Relaxed structures from a DFT study of Fe on Al's site at the perfect basal screw dislocation in AlN (P63mc)

They can include metastable forms and reference structures, such as a clean host or a free molecule. Learned potentials proposed many of the starting structures, and made any amorphous part.

The defect in the dipole's cell (Al287FeN288, net moment 5 μB), relaxed in r2SCAN:
576
Lattice="16.2484 -14.9327 1.5532 16.1962 14.9327 -1.5536 0 0 12.4276" pbc="T T T"
N 22.726 7.171 -0.65
Al 10.131 7.762 -0.6
Al 20.932 7.767 -0.476
N 20.937 9.665 -0.456
Al 11.934 10.24 -0.454
N 20.929 4.705 -0.368
Al 11.943 5.281 -0.386
N 11.928 7.177 -0.439
N 17.327 7.18 -0.365
Al 15.532 7.766 -0.36
N 15.535 9.661 -0.363
Al 17.328 10.253 -0.357
N 15.538 4.688 -0.279
Al 17.329 5.285 -0.289
N 17.325 12.149 -0.289
Al 15.532 12.738 -0.267
N 11.927 2.19 -0.161
Al 20.901 2.807 -0.217
N 17.316 2.198 -0.114
Al 15.528 2.791 -0.128
N 15.557 -0.296 0.122
Al 17.342 0.3 0.098
N 20.945 -0.302 0.186
Al 11.958 0.288 0.161
N 3.775 2.2 0.181
Al 29.062 2.794 0.179
N 17.351 -2.783 0.291
Al 15.558 -2.194 0.268
Al 22.708 0.325 0.256
N 11.962 -2.8 0.36
Al 20.955 -2.199 0.384
N 10.199 -0.31 0.354
N 25.362 2.166 0.383
Al 10.176 -2.196 0.505
Al 7.442 2.788 0.517
N 10.163 -5.274 0.627
Al 22.758 -4.674 0.622
N 22.746 -2.774 0.593
N 7.44 4.684 0.58
Al 25.437 5.285 0.623
N 26.385 -5.273 0.927
Al 6.534 -4.672 0.934
N 9.214 7.171 0.938
Al 23.639 7.768 0.88
N 6.522 -2.773 0.962
Al 26.398 -2.197 1.044
N 23.655 4.688 0.987
Al 9.225 5.271 0.951
Al 23.639 2.791 1.073
N 20.023 7.185 1.096
Al 12.837 7.763 1.121
N 12.84 9.655 1.107
Al 20.026 10.252 1.115
N 28.184 -2.801 1.193
Al 4.731 -2.2 1.172
N 26.421 -0.311 1.187
N 9.178 2.186 1.236
N 12.847 4.686 1.195
Al 20.021 5.292 1.186
N 14.632 7.176 1.194
Al 18.228 7.77 1.18
N 18.231 9.665 1.188
Al 14.633 10.248 1.191
Al 6.481 0.323 1.303
N 18.23 4.696 1.272
Al 14.639 5.28 1.259
N 14.633 12.143 1.27
Al 18.227 12.738 1.272
N 4.72 -0.302 1.372
N 31.78 -0.297 1.431
Al 28.179 0.288 1.387
N 14.626 2.195 1.442
N 19.996 2.2 1.38
Al 12.838 2.791 1.378
Al 18.215 2.797 1.416
Al 1.12 0.3 1.457
N 14.656 -12.738 1.669
Al 18.242 -12.136 1.695
N 12.873 -0.303 1.73
N 18.248 -0.296 1.677
Al 14.652 0.294 1.657
Al 20.031 0.309 1.691
N 28.145 2.191 1.715
N 18.257 -10.237 1.839
N 14.66 -2.788 1.837
Al 18.253 -2.194 1.837
Al 4.683 2.806 1.777
N 12.874 -10.246 1.915
Al 14.666 -9.652 1.851
Al 20.048 -9.641 1.926
N 14.659 -7.756 1.916
Al 18.254 -7.163 1.93
N 18.257 -5.267 1.921
Al 14.66 -4.683 1.917
N 20.045 -2.785 1.937
Al 12.867 -2.199 1.885
Al 9.222 0.272 1.899
N 6.437 2.176 1.937
Al 26.372 2.805 1.9
N 20.049 -7.748 2.016
Al 12.864 -7.166 1.988
N 12.867 -5.274 2.002
Al 20.053 -4.681 1.995
N 23.72 -0.295 1.955
N 9.238 -2.78 2.103
N 26.377 4.689 2.119
Al 6.505 5.27 2.122
N 9.235 -7.751 2.18
Al 23.669 -7.17 2.234
N 23.676 -5.268 2.2
Al 9.248 -4.681 2.196
Al 23.677 -2.189 2.159
N 7.452 -5.263 2.463
Al 25.47 -4.681 2.464
Al 7.455 -2.19 2.503
N 22.725 7.174 2.459
Al 10.132 7.762 2.506
N 25.459 -2.781 2.553
N 10.156 4.682 2.552
Al 22.724 5.276 2.551
Al 20.931 7.769 2.632
N 3.822 -2.784 2.725
N 7.502 -0.295 2.711
Al 25.443 0.28 2.746
N 22.654 2.178 2.744
N 20.928 4.705 2.741
Al 11.943 5.281 2.721
N 11.928 7.177 2.667
N 17.327 7.18 2.742
Al 15.532 7.767 2.747
N 15.535 9.661 2.743
N 20.937 9.666 2.652
Al 11.934 10.241 2.652
Al 17.328 10.253 2.75
Al 29.089 -2.199 2.773
Al 10.152 2.796 2.778
N 15.538 4.688 2.828
Al 17.329 5.285 2.818
N 17.325 12.149 2.817
Al 15.532 12.738 2.839
N 29.095 -0.303 2.925
N 11.927 2.189 2.946
Al 20.9 2.807 2.895
N 2.026 -0.296 2.985
Al 3.808 0.309 2.974
Al 30.874 0.294 3.002
N 17.317 2.198 2.993
Al 15.528 2.791 2.979
N 17.344 -12.735 3.225
Al 15.557 -12.141 3.238
N 15.557 -0.297 3.229
Al 17.342 0.3 3.205
N 20.941 -0.303 3.293
Al 11.958 0.288 3.268
N 3.775 2.2 3.288
Al 29.062 2.792 3.282
N 15.565 -10.244 3.388
Al 17.356 -9.647 3.4
N 17.351 -2.783 3.398
Al 15.558 -2.194 3.374
Al 22.703 0.321 3.365
N 25.398 2.19 3.437
N 20.957 -10.229 3.48
Al 11.968 -9.648 3.495
N 11.954 -7.753 3.548
N 17.354 -7.752 3.475
Al 15.559 -7.165 3.469
N 15.561 -5.271 3.472
Al 17.355 -4.679 3.466
N 11.963 -2.798 3.467
Al 20.954 -2.2 3.491
N 10.199 -0.31 3.461
Al 20.959 -7.166 3.587
N 20.964 -5.268 3.565
Al 11.96 -4.689 3.562
Al 10.176 -2.195 3.612
Al 7.442 2.788 3.624
Al 10.157 -7.165 3.714
N 10.163 -5.269 3.735
Al 22.757 -4.675 3.729
N 22.745 -2.776 3.7
N 7.44 4.684 3.687
Al 25.445 5.275 3.72
N 22.753 -7.763 3.762
N 26.385 -5.273 4.033
Al 6.534 -4.672 4.042
N 9.215 7.171 4.044
Al 23.642 7.766 3.987
N 6.523 -2.773 4.069
Al 26.397 -2.195 4.149
N 23.66 4.686 4.091
Al 9.225 5.271 4.058
Al 23.665 2.788 4.164
N 20.022 7.185 4.203
Al 12.837 7.763 4.228
N 12.84 9.655 4.213
Al 20.026 10.252 4.222
N 28.184 -2.8 4.298
Al 4.732 -2.2 4.279
N 26.42 -0.309 4.293
N 9.178 2.186 4.343
N 12.847 4.686 4.302
Al 20.021 5.292 4.294
N 14.632 7.176 4.301
Al 18.227 7.77 4.287
N 18.231 9.665 4.295
Al 14.633 10.248 4.297
Al 6.481 0.323 4.41
N 18.23 4.696 4.379
Al 14.639 5.28 4.366
N 14.634 12.143 4.376
Al 18.227 12.738 4.379
N 4.72 -0.302 4.479
N 31.78 -0.297 4.537
Al 28.179 0.288 4.493
N 14.626 2.195 4.549
N 19.995 2.2 4.489
Al 12.838 2.792 4.485
Al 18.215 2.797 4.523
Al 1.121 0.3 4.564
N 14.653 -12.738 4.772
Al 18.243 -12.135 4.802
N 12.873 -0.303 4.838
N 18.247 -0.296 4.785
Al 14.652 0.294 4.764
Al 20.029 0.308 4.798
N 28.151 2.19 4.82
N 18.257 -10.237 4.946
N 14.659 -2.788 4.944
Al 18.253 -2.195 4.944
Al 4.683 2.806 4.883
N 12.874 -10.245 5.021
Al 14.665 -9.652 4.957
Al 20.049 -9.641 5.033
N 14.658 -7.756 5.022
Al 18.254 -7.163 5.037
N 18.257 -5.268 5.028
Al 14.659 -4.683 5.024
N 20.044 -2.785 5.044
Al 12.867 -2.199 4.992
Al 9.222 0.273 5.006
N 6.437 2.176 5.043
Al 26.377 2.799 4.992
N 20.049 -7.748 5.123
Al 12.863 -7.167 5.095
N 12.866 -5.275 5.108
Al 20.053 -4.682 5.102
N 23.721 -0.295 5.058
N 9.237 -2.778 5.211
N 26.38 4.685 5.222
Al 6.506 5.27 5.229
N 9.239 -7.759 5.282
Al 23.669 -7.171 5.34
N 23.676 -5.269 5.307
Al 9.248 -4.678 5.304
Al 23.676 -2.191 5.264
N 7.454 -5.265 5.571
Al 25.47 -4.681 5.57
Al 7.455 -2.189 5.611
N 22.726 7.171 5.565
Al 10.132 7.762 5.613
N 25.459 -2.782 5.658
N 10.156 4.682 5.659
Al 22.727 5.27 5.655
Al 20.933 7.767 5.739
N 3.822 -2.784 5.833
N 7.502 -0.294 5.818
N 22.66 2.176 5.847
N 20.93 4.704 5.848
Al 11.943 5.281 5.828
N 11.928 7.177 5.774
N 17.327 7.18 5.849
N 20.938 9.665 5.758
Al 11.934 10.24 5.759
Al 29.089 -2.2 5.879
Al 25.445 0.274 5.852
Al 10.152 2.796 5.885
N 15.538 4.688 5.935
Al 17.329 5.285 5.925
Al 15.532 7.766 5.854
N 15.535 9.661 5.85
Al 17.328 10.253 5.857
N 17.326 12.149 5.924
Al 15.533 12.737 5.946
N 29.096 -0.305 6.03
Al 20.905 2.805 6
N 2.027 -0.296 6.091
Al 3.808 0.309 6.08
Al 30.875 0.293 6.108
N 11.927 2.19 6.053
N 17.316 2.198 6.1
Al 15.528 2.791 6.086
N 17.344 -12.735 6.331
Al 15.556 -12.142 6.342
N 15.557 -0.297 6.336
Al 17.342 0.3 6.312
N 20.941 -0.304 6.399
Al 11.958 0.288 6.375
N 3.776 2.2 6.394
Al 29.064 2.791 6.386
N 15.565 -10.244 6.494
Al 17.356 -9.648 6.506
N 17.351 -2.783 6.505
Al 15.558 -2.194 6.481
Al 22.703 0.321 6.468
N 25.403 2.185 6.522
N 20.957 -10.228 6.586
Al 11.97 -9.65 6.603
N 17.354 -7.752 6.582
Al 15.559 -7.165 6.576
N 15.561 -5.271 6.578
Al 17.355 -4.679 6.573
N 11.963 -2.799 6.574
Al 20.953 -2.201 6.597
N 10.199 -0.309 6.568
N 11.955 -7.754 6.655
Al 20.959 -7.167 6.694
N 20.963 -5.269 6.672
Al 11.96 -4.69 6.669
Al 10.176 -2.194 6.719
Al 7.442 2.788 6.731
Al 10.158 -7.169 6.819
N 10.163 -5.271 6.841
Al 22.757 -4.676 6.835
N 22.744 -2.778 6.805
N 7.44 4.684 6.794
Al 25.447 5.272 6.823
N 22.753 -7.763 6.869
N 26.385 -5.273 7.141
Al 6.535 -4.673 7.149
Al 23.643 7.763 7.093
N 6.523 -2.774 7.176
N 23.663 4.682 7.197
Al 9.225 5.272 7.165
N 9.214 7.171 7.151
Al 26.398 -2.2 7.254
Al 23.671 2.783 7.27
N 20.022 7.185 7.309
Al 12.837 7.763 7.335
N 12.84 9.656 7.32
Al 20.026 10.252 7.329
N 28.185 -2.802 7.404
Al 4.732 -2.2 7.386
N 26.422 -0.316 7.396
N 12.847 4.687 7.409
Al 20.021 5.291 7.4
N 14.632 7.176 7.408
Al 18.227 7.77 7.393
N 18.231 9.665 7.402
Al 14.634 10.247 7.404
Al 6.481 0.324 7.517
N 9.178 2.186 7.45
N 18.23 4.695 7.486
Al 14.638 5.28 7.473
N 14.635 12.142 7.483
Al 18.227 12.738 7.486
N 4.72 -0.302 7.586
N 31.782 -0.298 7.643
Al 28.181 0.283 7.599
N 19.995 2.199 7.593
Al 12.838 2.792 7.592
Al 18.214 2.797 7.629
Al 1.121 0.3 7.67
N 14.626 2.195 7.656
N 14.655 -12.739 7.878
Al 18.244 -12.135 7.908
N 12.873 -0.303 7.944
N 18.248 -0.296 7.892
Al 14.651 0.294 7.871
Al 20.029 0.308 7.905
N 28.154 2.186 7.924
Al 4.683 2.806 7.991
N 12.874 -10.246 8.129
N 18.258 -10.237 8.052
Al 14.666 -9.652 8.064
Al 20.049 -9.641 8.14
N 14.658 -7.756 8.129
Al 18.254 -7.162 8.144
N 18.257 -5.268 8.135
Al 14.659 -4.684 8.131
N 14.659 -2.788 8.051
Al 12.867 -2.199 8.099
Al 18.253 -2.195 8.051
Al 9.222 0.273 8.113
Al 26.381 2.792 8.085
N 20.049 -7.748 8.23
Al 12.863 -7.168 8.202
N 12.866 -5.276 8.215
Al 20.053 -4.681 8.209
N 20.044 -2.785 8.151
N 23.716 -0.301 8.16
N 6.437 2.176 8.15
N 9.237 -2.779 8.317
N 26.379 4.678 8.329
Al 6.505 5.27 8.336
N 9.24 -7.761 8.388
Al 23.669 -7.17 8.447
N 23.676 -5.267 8.414
Al 9.248 -4.679 8.41
Al 23.674 -2.195 8.37
N 7.454 -5.266 8.677
Al 25.47 -4.681 8.678
Al 7.455 -2.189 8.717
N 22.726 7.17 8.671
Al 10.132 7.762 8.72
N 25.459 -2.78 8.766
N 10.156 4.682 8.766
Al 22.726 5.27 8.759
Al 20.932 7.767 8.845
N 3.822 -2.784 8.94
N 7.502 -0.294 8.925
Al 25.44 0.253 8.948
Al 11.943 5.281 8.935
N 11.928 7.177 8.881
N 20.938 9.665 8.865
Al 11.934 10.24 8.866
Al 29.091 -2.204 8.985
N 22.651 2.174 8.953
Al 10.152 2.796 8.992
N 15.538 4.688 9.042
N 20.929 4.704 8.954
Al 17.329 5.285 9.031
N 17.327 7.18 8.955
Al 15.532 7.766 8.961
N 15.535 9.66 8.957
Al 17.328 10.253 8.964
N 17.325 12.149 9.031
N 29.099 -0.309 9.134
Al 20.9 2.806 9.105
Al 15.532 12.737 9.054
N 2.026 -0.296 9.199
Al 3.807 0.309 9.188
Al 30.876 0.294 9.214
N 11.927 2.19 9.16
N 17.316 2.198 9.207
Al 15.528 2.791 9.192
N 17.347 -12.735 9.437
Al 15.56 -12.141 9.447
N 15.557 -0.297 9.443
Al 17.342 0.3 9.419
N 20.942 -0.304 9.506
Al 11.958 0.288 9.482
N 3.775 2.2 9.502
Al 29.073 2.791 9.485
N 15.566 -10.243 9.601
Al 17.357 -9.647 9.613
N 17.351 -2.783 9.612
Al 15.558 -2.194 9.588
Al 22.704 0.322 9.573
N 25.364 2.154 9.577
N 20.957 -10.228 9.694
Al 11.968 -9.651 9.71
N 17.354 -7.752 9.689
Al 15.559 -7.165 9.683
N 15.561 -5.271 9.685
Al 17.355 -4.679 9.68
N 11.963 -2.798 9.68
Al 20.954 -2.2 9.705
N 10.199 -0.31 9.674
N 11.954 -7.755 9.762
Al 20.959 -7.166 9.801
N 20.964 -5.268 9.78
Al 11.96 -4.69 9.775
Al 10.176 -2.195 9.826
Al 7.442 2.788 9.838
Al 10.158 -7.168 9.924
N 10.164 -5.271 9.947
Al 22.757 -4.675 9.944
N 22.745 -2.775 9.914
N 7.44 4.684 9.901
Al 25.444 5.276 9.926
N 22.753 -7.762 9.976
N 26.385 -5.272 10.248
Al 23.641 7.765 10.198
Al 6.535 -4.673 10.255
N 6.523 -2.774 10.282
N 23.662 4.683 10.302
Al 9.225 5.272 10.272
N 9.214 7.171 10.258
Al 26.399 -2.198 10.364
Al 23.657 2.789 10.374
N 20.022 7.185 10.416
Al 12.837 7.763 10.442
N 12.84 9.656 10.427
Al 20.026 10.252 10.436
N 28.185 -2.8 10.512
Al 4.732 -2.2 10.493
N 26.422 -0.311 10.504
N 12.847 4.686 10.516
Al 20.021 5.292 10.506
N 14.632 7.176 10.515
Al 18.227 7.77 10.5
N 18.231 9.665 10.509
Al 14.634 10.247 10.512
Al 6.481 0.323 10.624
N 9.178 2.186 10.557
N 18.23 4.695 10.593
Al 14.639 5.28 10.58
N 14.634 12.142 10.591
Al 18.227 12.738 10.593
N 4.72 -0.303 10.693
Al 28.187 0.275 10.703
N 19.994 2.199 10.7
Al 12.838 2.792 10.699
Al 18.214 2.797 10.736
N 31.779 -0.297 10.752
Al 1.12 0.3 10.778
N 14.626 2.195 10.763
N 14.663 -12.739 10.981
Al 18.242 -12.136 11.016
N 18.248 -0.296 10.999
Al 14.652 0.294 10.978
Al 20.03 0.308 11.012
N 28.204 2.167 11.027
N 12.873 -0.303 11.051
Al 4.683 2.806 11.098
N 12.874 -10.247 11.235
N 18.257 -10.237 11.159
Al 14.666 -9.652 11.17
Al 20.049 -9.641 11.247
N 14.659 -7.756 11.235
N 18.257 -5.267 11.242
Al 14.66 -4.683 11.238
N 14.66 -2.788 11.158
Al 12.867 -2.199 11.206
Al 18.253 -2.194 11.158
Al 9.222 0.273 11.22
Fe 26.355 2.781 11.205
N 20.049 -7.748 11.337
Al 12.864 -7.166 11.307
Al 18.254 -7.162 11.251
N 12.867 -5.275 11.321
Al 20.053 -4.681 11.316
N 20.044 -2.785 11.259
N 23.725 -0.291 11.272
N 6.436 2.176 11.257
N 9.238 -2.78 11.424
Al 6.505 5.27 11.443
N 9.238 -7.757 11.49
N 23.676 -5.267 11.521
Al 9.248 -4.681 11.517
Al 23.677 -2.189 11.479
N 26.372 4.74 11.452
Al 23.669 -7.17 11.554
N 7.453 -5.265 11.784
Al 25.47 -4.681 11.785
Al 7.455 -2.19 11.824
N 25.46 -2.78 11.873
N 10.156 4.682 11.873
Al 22.727 5.271 11.867
N 3.822 -2.785 12.046
N 7.502 -0.295 12.032
Al 29.09 -2.204 12.096
Al 25.45 0.272 12.067
N 22.657 2.18 12.059
Al 10.152 2.796 12.099
N 29.096 -0.31 12.249
N 2.026 -0.296 12.306
Al 3.807 0.309 12.295
Al 30.873 0.294 12.323
N 17.344 -12.735 12.546
Al 15.555 -12.143 12.558
N 15.565 -10.244 12.708
Al 17.356 -9.648 12.72
N 20.957 -10.229 12.8
Al 11.975 -9.645 12.818
N 17.354 -7.753 12.796
Al 15.559 -7.165 12.79
N 15.561 -5.271 12.792
Al 17.355 -4.679 12.787
N 11.959 -7.75 12.868
Al 20.959 -7.166 12.907
N 20.964 -5.268 12.886
Al 11.959 -4.692 12.882
Al 10.157 -7.175 13.032
N 22.753 -7.763 13.082
